First-principles data

compound  space group  method  result
monoclinic Y2Pd3Au4  C2/m  r2SCAN  electronic DOS at the Fermi energy 0.38 per eV per atom
monoclinic C12H12N2O4S2  C2/c  r²SCAN+rVV10  electron effective mass 4.20 mₑ
tetragonal K2TlCuCl6  I4/m  r²SCAN+rVV10  formation enthalpy -1.47 eV per atom
tetragonal SrMgGaSn2  I-4m2  r2SCAN  Mg NQCC (absolute value) 2.57 MHz; highest Mg NQR frequency 0.772 MHz; main component Vzz of the EFG tensor at Ga 1.89 ×10²¹ V/m²; (Vxx − Vyy)/Vzz at the Ga site 0.00; Ga NQCC (absolute value) 7.80 MHz; highest Ga NQR frequency 3.90 MHz
orthorhombic Sr2Rh5As4  Fmmm  r2SCAN  ε1 at 633 nm -0.49; imaginary dielectric function ε2(633 nm) 14
tetragonal BaCu4VO(PO4)4  P4212  r²SCAN+U  bulk-to-shear modulus ratio 2.00; longitudinal sound velocity vL 5.51 km/s; vt 3.02 km/s; average sound speed v_avg 3.36 km/s; θD 435 K; minimum phonon thermal conductivity 1.2 W m⁻¹ K⁻¹
rhombohedral TlAg2AsCl6  R3  r²SCAN+rVV10  avg. Bader vol. (Tl) 31.2 Å3; avg. Bader vol. (Ag) 19.7 Å3; avg. Bader vol. (As) 14.5 Å3; avg. Bader vol. (Cl) 28.6 Å3
orthorhombic Ca6Pd2Ga  Immm  r2SCAN  resistivity–mean free path product along the worst axis 46.9 ×10⁻¹⁶ Ω m²; degree of spin polarization of the current -13 %
orthorhombic Hf3TaN  Pmn21  r2SCAN  lightness (L*) 78; CIELAB a* -3; b* 0.00; CIE 1976 a,b chroma 3
monoclinic K3SnTe3  P21/c  r²SCAN+rVV10  effective mass of electrons normal to the (100) plane 0.68 mₑ; electron effective mass me* along the b direction 0.99 mₑ; electron effective mass along c 3.3 mₑ
orthorhombic Sc2Pd3Si5  Ibam  r2SCAN  free-carrier plasma energy without interband screening 3.30 eV; lowest principal unscreened plasma frequency 2.57 eV; lowest plasmon energy 17.48 eV; solar absorptance of an opaque sample 44 %; daylight transmittance of a 10 nm film 22 %; width of the hyperbolic region 0.00 eV
V2ZnGa  P4/mmm  r2SCAN  V 3d contribution to N(EF) in states per eV per V atom 0.48; Zn 3d contribution to N(EF) in states per eV per Zn atom 0.011; Ga 4s contribution to N(EF) in states per eV per Ga atom 0.022; Ga 4p contribution to N(EF) in states per eV per Ga atom 0.21